DFT results

- TiVSi₂ (space group Immm): HSE06 (remark: doubtful: it includes the strain energy of another functional's geometry) formation energy -0.49 eV atom⁻¹
- HfSnO4 (space group Cmmm), +0.5% biaxial strain in the (001) plane: DD-r²SCANH calculated E_g 4.99 eV
- m-zirconia, under 5 GPa: PET-OMAD-S (machine-learned potential) mean κ_lat (T = 300 K) 13.05 W/mK, mean phonon thermal conductivity κ_ph at 300 K, excluding phonon-isotope scattering 13.22 W/mK; vs measured: ZrO2 (monoclinic, P21/c) at ambient pressure: thermal conductivity = 7.1 W/(m K) (ceramic, 298 K)
- BaSr₃CaO₅ (space group Cm): HSE06 (remark: doubtful: it includes the strain energy of another functional's geometry) mixing energy relative to BaSr₄O₅ and BaCa₄O₅ in the C2/m structure 11.02 meV per atom
- PtPdSe₄ (space group C2/m), under biaxial strain of +1.5% in the (100) plane, other dimensions fixed: rVV10 minimum optical phonon frequency ω_min at the Γ point (imaginary modes negative) 81.43 cm^-1
- Cd₅HgS₂Te₄ (space group P3m1): r2SCAN formation energy -0.55 eV atom⁻¹
- TiMo₂TaSi₄ (space group Pmm2): r2SCAN calculated density 7.350 g cm⁻³, mean nearest-neighbour (NN) spacing 2.553 Å, a-axis lattice constant 3.016 Å, b 7.666 Å, lattice constant c 5.208 Å, mean bond length between the Mo site and its 6 nearest neighbours 2.530 Å
- CaZrCu₂ (space group P4/mmm), with the lattice vectors of CaZrIr₂: HSEsol (remark: doubtful) Fermi velocity averaged over the Fermi surface 4.154 10⁵ m/s